Relaxed structures from a DFT study of Be on Si's site next to P on C's site in SiC (P63mc); 4H polytype, on the hexagonal site of Si and the quasi-cubic site of C

They can include metastable forms, forms that only their symmetry keeps from distorting, and reference structures, such as a clean host or a free molecule. Many lattices were held, and may come from another functional. Learned potentials proposed many of the starting structures, and made any amorphous part.

A supercell with the defect (1 Be, 79 C, 1 P and 79 Si atoms, net moment 1 μB), relaxed in HSE06:
160
Lattice="-6.1558 10.6622 0 7.6948 -2.6655 -10.0772 -12.3116 -5.3311 0" pbc="T T T"
Si -0.001 -5.314 -10.057
Si -1.535 -2.663 -10.074
Si -6.162 -0.008 -10.058
Si -3.061 -0.007 -10.058
Si -7.707 2.665 -10.056
Si -1.551 2.67 -10.076
C -6.152 -5.328 -8.193
C -3.068 -5.326 -8.202
C -7.702 -2.659 -8.204
C -4.608 -2.658 -8.204
C -1.536 -2.664 -8.185
C 1.541 -2.663 -8.184
C 4.617 -2.67 -8.197
C -9.236 0 -8.188
C -6.159 -0.001 -8.179
C -3.071 -0.001 -8.177
C 0.003 0 -8.184
C 3.074 0.003 -8.198
C -10.772 2.658 -8.201
C -7.699 2.665 -8.177
C -4.62 2.665 -8.187
C -1.53 2.661 -8.176
C 1.54 2.666 -8.188
C -6.154 5.339 -8.176
C -3.078 5.338 -8.179
C -0.001 5.33 -8.189
Si -4.595 -6.229 -7.595
Si -3.076 -3.553 -7.559
Si -6.155 -3.528 -7.6
Si -7.699 -0.886 -7.558
Si -4.615 -0.885 -7.557
Si -1.535 -0.889 -7.551
Si 1.538 -0.888 -7.559
Si 4.605 -0.895 -7.592
Si -9.236 1.775 -7.556
Si -6.155 1.779 -7.553
Si -3.076 1.78 -7.556
Si 0 1.776 -7.555
Si 3.076 1.779 -7.566
Si -7.692 4.445 -7.552
Si -4.614 4.443 -7.556
Si -1.541 4.44 -7.559
Si 1.536 4.442 -7.56
Si -3.079 7.108 -7.556
Si -0.001 7.106 -7.566
Si 0.002 -3.55 -7.549
C -7.709 -6.225 -5.693
C -9.235 -3.551 -5.667
C -3.079 -3.554 -5.666
C -6.159 -3.516 -5.719
C -10.774 -0.888 -5.663
C -7.698 -0.885 -5.664
C -4.618 -0.886 -5.669
C -1.538 -0.89 -5.658
C 1.541 -0.886 -5.66
C -12.311 1.778 -5.666
C -9.234 1.778 -5.663
C -6.158 1.777 -5.66
C -3.079 1.777 -5.66
C 0.001 1.776 -5.658
C -10.742 4.429 -5.711
C -7.692 4.444 -5.665
C -4.615 4.442 -5.661
C -1.538 4.443 -5.661
C -6.153 7.111 -5.656
C -3.075 7.113 -5.658
Si -6.136 -5.315 -5.274
Si -7.701 -2.657 -5.049
Si -4.61 -2.663 -5.03
Si -1.541 -2.667 -5.036
Si -9.234 0.004 -5.042
Si -6.154 0.001 -5.038
Si -3.08 -0.002 -5.042
Si -0.002 0 -5.04
Si 3.076 0.009 -5.046
Si -13.843 2.665 -5.045
Si -10.77 2.664 -5.047
Si -7.693 2.671 -5.036
Si -4.617 2.665 -5.039
Si -1.54 2.665 -5.042
Si 1.536 2.668 -5.04
Si -9.224 5.34 -5.013
Si -6.154 5.331 -5.038
Si -3.077 5.331 -5.042
Si 0 5.33 -5.042
Si -4.614 8 -5.036
C -7.725 -2.619 -3.153
C -4.635 -2.645 -3.166
C -9.232 0.006 -3.154
C -3.084 -0.006 -3.151
C -0.012 -0.005 -3.15
C -10.746 2.632 -3.151
C -1.543 2.661 -3.151
C -9.202 5.319 -3.152
C -3.079 5.327 -3.151
C -9.26 -5.328 -3.149
C -10.778 -2.663 -3.149
C -12.31 -0.002 -3.149
C -6.161 0.002 -3.148
C -13.856 2.656 -3.149
C -7.691 2.661 -3.147
C -4.616 2.662 -3.15
C -6.14 5.33 -3.15
P -12.154 5.449 -3.119
C -7.695 7.989 -3.149
C -4.611 8 -3.146
Si -10.8 -4.439 -2.518
Si -12.317 -1.779 -2.522
Si -6.145 -1.779 -2.513
Si -3.083 -1.794 -2.519
Si -9.248 -1.747 -2.52
Si -13.855 0.871 -2.518
Si -10.755 0.872 -2.52
Si -7.691 0.893 -2.519
Si -4.621 0.884 -2.522
Si -1.546 0.884 -2.521
Si -3.08 3.549 -2.522
Si -15.388 3.558 -2.507
Si -9.218 3.578 -2.514
Si -6.154 3.553 -2.523
Si -7.693 6.204 -2.522
Si -4.613 6.22 -2.52
Si -6.159 8.879 -2.521
Si -7.844 -4.328 -2.44
Si -12.279 3.388 -2.44
Be -10.418 6.395 -2.361
C -10.777 -4.443 -0.624
C -12.312 -1.776 -0.628
C -9.233 -1.77 -0.625
C -6.157 -1.777 -0.617
C -13.85 0.887 -0.625
C -10.766 0.888 -0.625
C -7.692 0.889 -0.621
C -4.617 0.887 -0.625
C -1.541 0.887 -0.627
C -12.307 3.531 -0.581
C -15.386 3.557 -0.615
C -9.231 3.552 -0.616
C -6.155 3.554 -0.626
C -3.078 3.553 -0.627
C -13.873 6.236 -0.58
C -10.751 6.226 -0.588
C -7.69 6.215 -0.622
C -4.616 6.221 -0.627
C -9.235 8.881 -0.625
C -6.156 8.881 -0.627
Si -10.77 -2.662 -0.008
Si -12.306 0.001 -0.009
Si -6.156 -0.003 0
Si -3.082 -0.008 -0.01
Si -0.005 -0.007 -0.009
Si -7.695 2.667 0
Si -4.622 2.664 -0.01
Si -1.54 2.664 -0.01
Si -12.286 5.348 -0.008
Si -6.159 5.33 -0.004
Si -3.084 5.331 -0.011
Si -10.776 7.978 -0.002
Si -7.699 7.989 -0.005
Si -4.62 7.995 -0.002
